Task: estimate the optB88-vdW result for Ag substituting for Pd in Ca2PtPdSn4 in Amm2 (1 in 4).
Answer: electronic density of states near the Fermi level (within about 0.4 eV) 0.350 states/eV per atom

Q: What does DFT-HSE06 give for CaMg2Ir in Cmcm, No. 63 (remark: doubtful: it includes the strain energy of another functional's geometry)?
A: The E_f is -0.36 eV per atom.

Task: estimate the Stillinger-Weber (force field) result for CdHg2STe2 in Cmc21, No. 36.
Answer: isotropic shear modulus μ (Hill approximation) 19.30 GPa, E_VRH 51.07 GPa, Poisson's ratio (Hill) 0.323, polycrystalline longitudinal sound velocity 3.191 km/s, isotropic aggregate V_S 1.630 km/s and Debye temperature from elastic constants 174.0 K

Task: estimate the DFT-r2SCAN result for the (10-10) surface of HfIrIn in P-62m (8.8 Å film).
Answer: electron work function 4.23 eV

Q: What does DFT (LDA) give for V_Si× (site 9 of 11) in Ge3Si11C2 in P1, No. 1 (supercell size: 32 atoms)?
A: The electronic density of states near the Fermi level (within about 0.4 eV) is 0.165 states/eV per atom.

Task: estimate the WC result for Cs2PtIClBr2 in Pm, No. 6 (remark: doubtful: it includes the strain energy of another functional's geometry).
Answer: Cs2PtCl2Br2–Cs2PtI2Br2 mixing energy (Pmm2 endmembers as reference) 1.493 meV/atom

Task: estimate the DFT-HSE06 result for a (100)-oriented LaPt2Zn2 surface in I4/mmm, No. 139 (4.0-Å-thick slab).
Answer: electron work function 3.69 eV

Task: estimate the DFT-r2SCAN result for V_S× (6-fold site) in Bi2S3 in P-1, No. 2 (bismuth-rich, 30 atoms/cell).
Answer: formation energy 1.47 eV

Task: estimate the PET-OMat-S (machine-learned potential) result for MnFe6Pt2Ni in P4mm.
Answer: isotropic shear modulus μ (Hill approximation) 62.79 GPa, E_VRH 167.0 GPa, elastic constant C11 305.1 GPa, elastic constant C12 55.76 GPa, elastic constant C13 149.4 GPa and elastic constant C33 169.8 GPa

Task: estimate the OFR2 result for Nb_Te× (site 4 of 8) in NbW2MoTe8 in P3m1, No. 156 (supercell size: 36 atoms).
Answer: electronic density of states near the Fermi level (within about 0.4 eV) 0.343 states/eV per atom

Q: What does r2SCAN+D3(BJ) give for TiTe3 in P-1, No. 2?
A: The electronic density of states near the Fermi level (within about 0.4 eV) is 0.338 states/eV per atom.

Q: What does DFT-PBEsol give for Mn_Lu in fergusonite LuNbO4 in C2/c, No. 15 (1 in every 4 substituted)?
A: The energy of substitution is 6.75 eV.

Q: What does DFT-HSE06 give for Hg2Zn3Se2Te3 in R3m, No. 160?
A: The computed band-gap energy is 0.74 eV.

Q: What does DFT-r2SCAN give for CuSbAs2 in I-42d, No. 122?
A: The unit-cell edge length a is 5.772 Å and the lattice parameter c is 11.63 Å.

Task: estimate the DFT-r2SCAN result for Pt_Ni in Zr4NiP in P4/mcc, No. 124 (12.5% Pt doping).
Answer: electronic density of states near the Fermi level (within about 0.4 eV) 0.847 states/eV per atom

Task: estimate the DFT-PBEsol result for Si_Ge in NaGaGeS4 in I-4, No. 82 (1 in every 4 substituted).
Answer: energy of substitution -1.02 eV